Computed values

When orthorhombic Ti₂AlO₅ [Cmcm] is calculated with SevenNet-0 (machine-learned potential), the average volume per atom is 11.1 Å^3/atom.
We ran GGA-PBEsol on a (010) slab of orthorhombic NbCoP [Pnma] (3.6 Å thick) and found that its workfunction is 4.45 eV.
We ran GGA-PBEsol on monoclinic La₂CeSn₃Bi₆ [C2/m] and found that its bulk elastic modulus is 61 GPa.
We ran HSE on monoclinic Lu₂V₃O₈ [C2/m] and found that its highest spin moment of any atom is 1.812 Bohr magnetons.